Simulation summary

Within r²SCAN+rVV10//rev-vdW-DF2, CH₂CHNH adsorbed on the Al/Ni-terminated NiAl(110) surface (remark: the same calculation in rev-vdW-DF2 missed its lab check) is found to have a ΔE_f (vs. CH₄(g), NH₃(g), H₂(g)) of 2.18 eV.
SiH₂OC(CH₃)(CHC(CH₃)(O))* → SiHOC(CH₃)(CHC(CH₃)(O))* + H* on Mo(111) was studied in harmonic transition-state theory on rev-vdW-DF2 (remark: this method missed its lab check on barriers), where its log10 k_f(200 °C) in s⁻¹ equals 11.2, its log10 k_f(300 °C) in s⁻¹ equals 11.6, its log10 k_f(400 °C) in s⁻¹ equals 11.9 and its base-10 logarithm of the per-site reverse rate constant in s⁻¹ at 300 °C and unit coverages equals 9.0.
Within transition-state theory on rev-vdW-DF2//r²SCAN+rVV10, the reaction [C4H7O]* + MoOCl4 → Cl* + [C4H7O]MoOCl3* at a full inhibitor layer of butanal (bound by butanal → C4H7O* + ½ H2; 5.6 per nm²) on pristine TiN(100) (lateral cell area 1.78 nm², under 10 Pa of gas) (remark: not checked against measurements; each molecule is taken to wait as the bound ion; no saddle was found; the adsorbed precursor is ionized, so this holds only at about one per cell; the product can fall back, so it assumes a further step that takes 1 s; the products lie above the transition state; with estimated vibrations) is found to have a log10 of the net rate per site in s⁻¹ at 250 °C, for this reaction in the absence of competing ones of -12.4, a log10 of the net rate per site in s⁻¹ at 400 °C, for this reaction in the absence of competing ones of -12.9 and a log10 of the net rate per site in s⁻¹ at 550 °C, for this reaction in the absence of competing ones of -13.3.
Within DFT-HSE06, a complex of a gallium monovacancy and a nitrogen substitutional on oxygen (V(Ga)–N(O)) in beta-Ga₂O₃ (C2/m, No. 12) (charge -1, spin 1/2, on the Ga site with 4 O at a mean 1.84 Å and the O site with 3 Ga at a mean 1.87 Å, about C1 symmetry, nucleus: Ga with 5 O at 1.89 to 2.05 Å, 3.69 Å from the atom with the most spin) (remark: this charge is never the stable one; the isotropic part lacks core polarization) is found to have a gallium-69 contact hyperfine constant of 10.6 MHz and a dipolar hyperfine coupling T(⁶⁹Ga) (A∥ = A_iso + 2T) of 1.91 MHz.
OSiO adsorbed on the Ni/Si-terminated NiSi(111) surface was studied in r²SCAN+rVV10//rev-vdW-DF2 (remark: the same calculation in rev-vdW-DF2 missed its lab check), where its ΔE_f (vs. H₂O(g), SiH₄(g), H₂(g)) equals -2.99 eV.
an isolated pair of neutral C and Ar atoms (lowest electronic state found, spin-unrestricted) was studied in scalar-relativistic LDA (remark: unlike r2SCAN's), where its excess of α over β electrons at an interatomic distance of 0.1 Å equals 2 and its excess of α over β electrons at an interatomic distance of 0.15 Å equals 0.00.
(Sn_Ga + F) near the a-SiO₂/a-InGaZnO₄ interface (model 2) (a-InGaZnO₄ side of interface 1, d = 2.5 Å) was studied in DFT-r2SCAN (remark: one site in one model; includes a wider rearrangement of the stack; not checked against measurements), where its reaction energy for defect passivation using F₂ molecules as source or sink of atoms, Fermi level at the middle of the amorphous InGaZnO₄ band gap (exothermic negative) equals -2.06 eV and its DFT reaction energy of HF passivation with 1/2 H₂ by-product, E_F at mid-gap in amorphous InGaZnO₄ (negative values exothermic) equals 0.76 eV.
the reaction Ru(cod)(CO)* → Ru(cod)* + CO* on Ru(0001) (cod: 1,5-cyclooctadiene) was studied in harmonic transition-state theory on rev-vdW-DF2 (remark: this method missed its lab check on barriers; an earlier saddle may be higher), where its log10 k_f(200 °C) in s⁻¹ equals 10.3, its log10 k_f(300 °C) in s⁻¹ equals 10.7, its log10 k_f(400 °C) in s⁻¹ equals 11.0 and its base-10 logarithm of the per-site reverse rate constant in s⁻¹ at 300 °C and unit coverages equals 10.8.
Within ωB97X-D3(BJ), the prereactive complex in the gas-phase abstraction reaction of MoO₂F₂ with CH₃ forming MoO₂F and CH₃F (S = 1/2) is found to have an entropy change from the isolated reactants at 298 K and 1 bar of -120.2 J/(mol K), a Mo–C bond length (additional bond between the reactants) of 2.83 Å, a Mayer bond index of the additional Mo–C bond joining the two reactants of 0.33, a Hirshfeld fragment charge (first reactant) of -0.11 e and a sum of atomic spin populations over the first reactant of 0.17.
An O atom (neighbours Ga at 1.84 Å (which has 4 O), Ga at 1.86 Å (4 O), Ga at 2.03 Å (5 O); 2.8 Å from the defect) at interstitial H (charge -1; as H on metal; nearest metals Ga at 1.6 Å, Zn at 1.8 Å, Ga at 2.9 Å, Ga at 3.2 Å and Zn at 3.2 Å) in a-Ga-Zn-O (cation ratio Ga:Zn = 2:1) was studied in HSE06 on r²SCAN geometries (remark: such values missed their lab check; a learned potential made the glass; usually not the lowest form at this charge; includes a lasting rearrangement of the glass), where its oxygen-17 quadrupolar coupling C_Q equals 4.95 MHz and its η (EFG) equals 0.81.
Within LDA on r²SCAN geometries, the coherent twin boundary on (111) in BN (F-43m) (a rotation twin, under 2% tensile biaxial strain in the plane) (remark: not checked against measurements) is found to have a planar fault energy of 112 mJ/m².
Within r²SCAN with semicore states, an O atom (bonded to 2 Ga and 1 Zn at 1.84 to 2.04 Å) in amorphous InGaZnO4 of low density (4.75 g/cm³) (defect-free, quenched sample 2) (remark: such values missed their lab check; a learned potential made the glass) is found to have an oxygen-17 quadrupolar coupling C_Q of 5.42 MHz.
The etch step (*Si)2(*SiH)Si(OH) + HF(g) → (*Si)(*SiH)SiF(OH) + *SiH (HF breaking the Si-Si back bond) on Si(100)-(2×1), with one H on each dimer atom (1.18 nm² cell) was studied in transition-state theory on r²SCAN+rVV10 (remark: this method missed its lab check on barriers; a lower path may exist), where its log10 reaction rate (s⁻¹ per free site, from gas, 1 Torr, 25 °C) equals -17.0, its log10 reaction rate (s⁻¹ per free site, from gas, 1 Torr, 250 °C) equals -8.6, its log10 reaction rate (s⁻¹ per free site, from gas, 1 Torr, 600 °C) equals -4.1, its log10(k/s⁻¹) for barrier crossing from the adsorbed state at 25 °C equals -15.7, its log10(k/s⁻¹) for barrier crossing from the adsorbed state at 250 °C equals -3.7 and its log10(k/s⁻¹) for barrier crossing from the adsorbed state at 600 °C equals 2.7.
An oxygen monovacancy (V(O)) in alpha-quartz SiO₂ (charge -1, spin 1/2, about C1 symmetry, nucleus: O with 2 Si at 1.58 to 1.70 Å, 1.7 Å from the atom with the most spin) was studied in DFT-HSE06 (remark: a lower, rearranged state exists), where its l = 1 component of the spin population in the atom's PAW sphere equals 0.041 electrons.
Within RPBE-D3//r²SCAN+rVV10, Ru(EtCp)2 adsorbed on bare Cu2O(111) (coverage 0.81 per nm², intact) (remark: not checked against measurements; the surface is metastable, as it has a lower form) is found to have an E_ad (negative values indicate attraction to the surface) of -1.81 eV.
the gas-phase dissociative electron attachment e⁻ + SnH3(SH) → SnH3⁻ + SH was studied in CCSD(T)//ωB97X-D3(BJ) (remark: not checked against measurements), where its minimum energy thermochemically required for the reaction at 0 K equals 1.20 eV.